{"formula": "ordered In0.75Al0.25As", "sg": "P-43m, cubic", "case": "K interstitial (K(i)), ordered compound, μ_i set to the pure elements", "xc": "r2SCAN+rVV10 with HSE06 band edges", "remark": "a lower state may be missing; not checked against measurements", "formation energy with Fermi level in mid gap [eV]": 0.91, "most stable charge with Fermi level in mid gap [e]": 1}
{"formula": "ordered Mg0.5Zn0.5O", "sg": "Pmc2_1, orthorhombic", "case": "Sb replacing Zn (SbZn), ordered compound, μ_i set to the pure elements", "xc": "r2SCAN with HSE06 band edges", "remark": "not checked against measurements", "formation energy with Fermi level in mid gap [eV]": 2.00, "most stable charge with Fermi level in mid gap [e]": 1}
{"formula": "indium mononitride", "case": "Br replacing N (BrN), using elemental reference phases for the atomic chemical potentials", "xc": "rev-vdW-DF2 with HSE06 band edges", "remark": "an unsure finite-size correction; not converged with the cell's size; not checked against measurements", "formation energy with Fermi level in mid gap [eV]": -1.13, "most stable charge with Fermi level in mid gap [e]": 2}
{"formula": "ordered Mg0.25Zn0.75Se", "sg": "P-43m, cubic", "case": "N interstitial (N(i)), alloy with ordered site occupancies, growth conditions best suited to forming the defect, μ_N − μ_N(elemental) = -1.03 eV", "xc": "r2SCAN with HSE06 band edges", "remark": "a lower state may be missing; not checked against measurements", "formation energy with Fermi level in mid gap [eV]": 4.37}
{"formula": "orthorhombic diantimony trisulfide", "case": "Cr replacing Sb (CrSb), 4c site, 5 sulfur neighbours, average distance 2.70 Å, chemical potentials fixed at the pure-element values", "xc": "hybrid DFT (HSE06)", "remark": "a hybrid suits this metal reservoir poorly; not checked against measurements", "formation energy with Fermi level in mid gap [eV]": -1.40, "most stable charge with Fermi level in mid gap [e]": 0.00, "formation energy with Fermi level at valence band top (charge 0) [eV]": -1.40, "formation energy with Fermi level at valence band top (charge -1) [eV]": -0.32, "formation energy with Fermi level at valence band top (charge -2) [eV]": 1.01, "formation energy with Fermi level at valence band top (charge -3) [eV]": 2.84}
{"formula": "ordered Ga0.5Al0.5Sb", "sg": "P-4m2, tetragonal", "case": "In replacing Ga (InGa), ordered compound, μ_i set to the pure elements", "xc": "r2SCAN+rVV10 with HSE06 band edges", "remark": "not checked against measurements", "formation energy with Fermi level in mid gap [eV]": 0.07, "most stable charge with Fermi level in mid gap [e]": 0.00}
{"formula": "zinc-blende ZnS", "sg": "F-43m", "case": "P on Zn's site, with the pure elements as reservoirs", "xc": "rev-vdW-DF2 with HSE06 band edges", "remark": "not checked against measurements", "formation energy with Fermi level in mid gap [eV]": 3.63, "most stable charge with Fermi level in mid gap [e]": 1}
{"formula": "ordered AlSb0.75As0.25", "sg": "P-43m, cubic", "case": "Co interstitial (Co(i)), ordered compound, μ_i set to the pure elements", "xc": "r2SCAN+rVV10 with HSE06 band edges", "remark": "a lower state may be missing; not checked against measurements", "formation energy with Fermi level in mid gap [eV]": 1.26, "most stable charge with Fermi level in mid gap [e]": 1}
{"formula": "ordered Ga0.875Al0.125As", "sg": "F-43m, cubic", "case": "Y replacing Ga (YGa), ordered alloy, site 24g, 4 × As at ⟨d⟩ = 2.46 Å, μ_i = μ_i(elemental) for every species", "xc": "hybrid DFT (HSE06)", "remark": "a hybrid suits this metal reservoir poorly; not checked against measurements", "formation energy with Fermi level in mid gap [eV]": -0.30, "most stable charge with Fermi level in mid gap [e]": 0.00, "formation energy with Fermi level at valence band top (charge 0) [eV]": -0.30}
{"formula": "ordered Mg0.75Cd0.25Te", "sg": "P-43m, cubic", "case": "Sc replacing Cd (ScCd), ordered compound, μ_i set to the pure elements", "xc": "rev-vdW-DF2 with HSE06 band edges", "remark": "not checked against measurements", "formation energy with Fermi level in mid gap [eV]": -1.12, "most stable charge with Fermi level in mid gap [e]": 1}
{"formula": "hexagonal molybdenum(IV) telluride", "case": "Pt replacing Mo (PtMo), using elemental reference phases for the atomic chemical potentials", "xc": "r2SCAN+rVV10 with HSE06 band edges", "remark": "not checked against measurements", "formation energy with Fermi level in mid gap [eV]": 2.00, "most stable charge with Fermi level in mid gap [e]": 0.00}
{"formula": "ceria (ceric oxide)", "case": "Sr replacing Ce (SrCe), using elemental reference phases for the atomic chemical potentials", "xc": "hybrid DFT (HSE06)", "remark": "a hybrid suits this metal reservoir poorly; not checked against measurements", "formation energy with Fermi level in mid gap [eV]": 5.83, "most stable charge with Fermi level in mid gap [e]": -2, "formation energy with Fermi level at valence band top (charge +2) [eV]": 4.74, "formation energy with Fermi level at valence band top (charge 0) [eV]": 6.89, "formation energy with Fermi level at valence band top (charge -2) [eV]": 9.46}
{"formula": "rock-salt lead monosulfide", "case": "Mg interstitial (Mg(i)), using elemental reference phases for the atomic chemical potentials", "xc": "rev-vdW-DF2 with HSE06 band edges", "remark": "a lower state may be missing; not checked against measurements", "formation energy with Fermi level in mid gap [eV]": -0.33, "most stable charge with Fermi level in mid gap [e]": 2}
{"formula": "tetragonal barium metatitanate", "sg": "P4mm, tetragonal", "case": "Ce replacing Ba (CeBa), using elemental reference phases for the atomic chemical potentials", "xc": "r2SCAN with HSE06 band edges", "remark": "the perfect host is probably unstable at 0 K; not checked against measurements", "formation energy with Fermi level in mid gap [eV]": -2.65, "most stable charge with Fermi level in mid gap [e]": 2}
{"formula": "c-boron monophosphide", "case": "Ir replacing B (IrB), using elemental reference phases for the atomic chemical potentials", "xc": "rev-vdW-DF2 with HSE06 band edges", "remark": "not checked against measurements", "formation energy with Fermi level in mid gap [eV]": 3.43, "most stable charge with Fermi level in mid gap [e]": 0.00}
{"formula": "MgZn7Se8", "sg": "F-43m", "case": "interstitial Pd, an ordered alloy, with the pure elements as reservoirs", "xc": "r2SCAN with HSE06 band edges", "remark": "a lower state may be missing; not checked against measurements", "formation energy with Fermi level in mid gap [eV]": 1.47, "most stable charge with Fermi level in mid gap [e]": 0.00}
{"formula": "cristobalite-like GeSe2", "sg": "I-42d", "case": "Sr on Ge's site, with the pure elements as reservoirs", "xc": "hybrid DFT (HSE06)", "remark": "not checked against measurements", "formation energy with Fermi level in mid gap [eV]": -1.22, "most stable charge with Fermi level in mid gap [e]": 0.00, "formation energy with Fermi level at valence band top (charge +2) [eV]": -2.19, "formation energy with Fermi level at valence band top (charge 0) [eV]": -1.22, "formation energy with Fermi level at valence band top (charge -2) [eV]": 1.63}
{"formula": "Pb2ZrTiO6", "sg": "R3m", "case": "vanadium (V, which isn't a vacancy) on Pb's site, on the 3a site with 9 O neighbours at a mean 2.77 Å, with the pure elements as reservoirs", "xc": "r2SCAN with HSE06 band edges", "remark": "not checked against measurements", "formation energy with Fermi level in mid gap [eV]": -1.37, "most stable charge with Fermi level in mid gap [e]": 3}
{"formula": "ferroelectric lithium metaniobate", "case": "Ag replacing Li (AgLi), using elemental reference phases for the atomic chemical potentials", "xc": "hybrid DFT (HSE06)", "remark": "not checked against measurements", "formation energy with Fermi level in mid gap [eV]": 4.18, "most stable charge with Fermi level in mid gap [e]": 0.00, "formation energy with Fermi level at valence band top (charge +4) [eV]": -1.22, "formation energy with Fermi level at valence band top (charge +3) [eV]": -0.23, "formation energy with Fermi level at valence band top (charge +2) [eV]": 0.85, "formation energy with Fermi level at valence band top (charge +1) [eV]": 2.42}
{"formula": "ordered Ga0.75Al0.25P", "sg": "P-43m, cubic", "case": "Mo replacing Ga (MoGa), ordered compound, μ_i set to the pure elements", "xc": "r2SCAN with HSE06 band edges", "remark": "not checked against measurements", "formation energy with Fermi level in mid gap [eV]": 2.50, "most stable charge with Fermi level in mid gap [e]": 0.00}
{"formula": "rhombohedral lanthanum aluminium oxide", "sg": "R-3c, rhombohedral", "case": "Co interstitial (Co(i)), using elemental reference phases for the atomic chemical potentials", "xc": "hybrid DFT (HSE06)", "remark": "a lower state may be missing; a hybrid suits this metal reservoir poorly; not checked against measurements", "formation energy with Fermi level in mid gap [eV]": 3.81, "most stable charge with Fermi level in mid gap [e]": 1, "formation energy with Fermi level at valence band top (charge +3) [eV]": -1.91, "formation energy with Fermi level at valence band top (charge +2) [eV]": -1.10, "formation energy with Fermi level at valence band top (charge +1) [eV]": 1.07, "formation energy with Fermi level at valence band top (charge 0) [eV]": 5.30}
{"formula": "ordered Mg0.5Zn0.5Se", "sg": "P-4m2, tetragonal", "case": "Te replacing Se (TeSe), ordered compound, μ_i set to the pure elements", "xc": "hybrid DFT (HSE06)", "remark": "not checked against measurements", "formation energy with Fermi level in mid gap [eV]": 0.88, "most stable charge with Fermi level in mid gap [e]": 0.00, "formation energy with Fermi level at valence band top (charge +2) [eV]": 0.80, "formation energy with Fermi level at valence band top (charge 0) [eV]": 0.88}
{"formula": "diarsenic triselenide", "sg": "C2/m, monoclinic", "case": "Gd replacing As (GdAs), Wyckoff position 4i, 6-fold coordinated by Se at 2.68 Å on average, Δμ_i = 0 for all elements (elemental references)", "xc": "rev-vdW-DF2 with HSE06 band edges", "remark": "the guest's 4f shell is frozen; not checked against measurements", "formation energy with Fermi level in mid gap [eV]": -3.93, "most stable charge with Fermi level in mid gap [e]": 0.00}
{"formula": "rhombohedral dibismuth triselenide", "case": "Sc replacing Bi (ScBi), using elemental reference phases for the atomic chemical potentials", "xc": "r2SCAN+rVV10 with HSE06 band edges", "remark": "not checked against measurements", "formation energy with Fermi level in mid gap [eV]": -3.61, "most stable charge with Fermi level in mid gap [e]": 0.00}